With DFT-PBEsol, we obtain for Cd2 Hg1 S6 Zn3 [P3m1, trigonal] a cell volume per atom of 22.0 Å³/atom.
With PET-MAD-S 1.6 (machine-learned potential), we obtain for Au1 Br2 K1 [P3̄m1, trigonal] (remark: without LO-TO splitting) a highest Γ-point phonon frequency of 147 cm^-1.
With DFT-r2SCAN, we obtain for Hf3 Nb1 S8 [Pm3̄m, cubic] (pressurized to 4.5 GPa) a cell volume per atom of 18.8 Å³/atom.
With DFT-PBE, we obtain for Ca2 H1 N1 [P3̄m1, trigonal] (uniaxial strain ε = -2% along [0001]) a theoretical band gap of 1.63 eV.
Calculations on Fe1 O9 Pb3 Ta2 [Cm, monoclinic] with DFT-r2SCAN yield a magnetic moment of 0.27 μB per atom.
Calculations on Mo1 Nb1 S3 Se1 [P3m1, trigonal] with PBE+D3(BJ) yield a density of 5.455 g/cm³, a mean NN distance of 2.453 Å, a unit cell dimension a of 3.256 Å, a cell length c of 12.07 Å and an average nearest-neighbor distance at the 6-coordinate Nb site of 2.455 Å.
Calculations on Sc2GaAlN4 [P4/mmm] with vdW-DF-cx yield an incompressibility of 207 GPa.
Calculations on C2 Pt1 Rb2 [P3̄m1, trigonal] with DFT-PBE yield an incompressibility of 36 GPa.
With DFT-PBE, we obtain for rocksalt ZrN a Poisson's ratio from the Hill-averaged bulk and shear moduli of 0.252, a longitudinal sound speed in the polycrystalline material of 7.891 km/s, a transverse acoustic velocity v_T in polycrystalline form of 4.542 km/s and a Debye temperature Θ_D from the average sound velocity of 653.4 K. In experiments on it, the Poisson's ratio is 0.25 and the Debye temperature is 515 K (calorimetric).
Calculations on O6 Sb1 Sr2 Ta1 [P4/mmm, tetragonal] with SevenNet-0 (machine-learned potential) yield a cell volume per atom of 14.7 Å³/atom.
With PET-OMAD-S (machine-learned potential), we obtain for CdZnO2 [P3m1] a cell volume per atom of 13.9 Å³/atom.
With SevenNet-l3i5+D3(BJ) (machine-learned potential), we obtain for O4 Si1 Ti1 [P2, monoclinic] a cell volume per atom of 15.3 Å³/atom.
Calculations on InNbC2 [P63mc] with DFT-PBEsol yield a unit cell dimension a of 3.562 Å, a cell length c of 10.96 Å, a density of 6.387 g/cm³, a mean NN distance of 2.050 Å, a shortest In–neighbor distance in the first coordination shell of 2.187 Å and a largest In–ligand distance in the first coordination shell of 2.296 Å.
With DFT-PBE, we obtain for S1 Se3 Te1 Zn5 [Imm2, orthorhombic] (biaxially strained by +1.6% in the (001) plane) (remark: doubtful) an average electronic part of the relative permittivity of 7.547 and a zero-frequency electronic refractive index (directional average) of 2.747.
With DFT-PBEsol, we obtain for O3 Pb1 Ti1 [Pm3̄m, cubic] (using the PbZrO₃ cell parameters) (remark: doubtful) a directionally averaged hole effective mass (harmonic mean) of 1.694 m_0.
With r²SCAN+rVV10, we obtain for Co2 Ni2 Si7 W1 [R3m, rhombohedral] a cell volume per atom of 13.0 Å³/atom.
Calculations on Hf2 La1 O7 Sc1 [C2, monoclinic] with optB88-vdW (remark: doubtful: it includes the strain energy of another functional's geometry) yield a heat of formation of -3.73 eV per atom.
Calculations on Ge11 Si1 [P3m1, trigonal] with MACE-MPA-0 (machine-learned potential) yield a heat of formation of 0.01 eV per atom.
Calculations on F2 Fe1 O2 Sb1 [C2/c, monoclinic] (biaxially strained by +2% in the (100) plane) with DFT-HSE06 yield a theoretical band gap of 2.28 eV.
Calculations on NaSbVO4 [P4322] with PBE+U yield a largest atomic spin magnetic moment of 1.890 Bohr magnetons.
With PBE+D3(BJ), we obtain for In2 S1 Se1 [P6̄m2, hexagonal] a directionally averaged hole effective mass (harmonic mean) of 0.157 m_0.
Calculations on ScNbSi2 [Pmn21] with DFT-PBE yield a unit cell dimension a of 3.686 Å, a b lattice parameter of 6.951 Å, a cell length c of 5.174 Å, a density of 4.862 g/cm³ and a mean NN distance of 2.540 Å.
Calculations on Ag1 Cu1 Li1 S2 [I4̄m2, tetragonal] (pressurized to 4 GPa) with DFT-r2SCAN yield an electronic density of states near the Fermi level (within about 0.2 eV) of 0.533 states/eV per atom.
With DFT-PBEsol, we obtain for Ba2 O6 Sc1 Ta1 [P4/mmm, tetragonal] (remark: doubtful) a directionally averaged hole effective mass (harmonic mean) of 1.668 m_0.